When Ga3Rh2Y [P6/mmm] is calculated with HSEsol, the calculated bandgap energy is 0.00 eV.